Simulation summary

| Compound | System | Functional | Remark | Bond-averaged Cl-Zr ICOHP for added Cl atoms with Zr coordination number 2 [eV] | Mean Cl-Zr bond order (ICOBI) for added Cl bonded to 2 Zr |
|---|---|---|---|---|---|
| initially bare monoclinic ZrO2(-111), after replacing 0.8 O per nm² by 2 Cl each | 1.33 nm² cell | r²SCAN+rVV10 | from a provisional projection | -2.60 | 0.41 |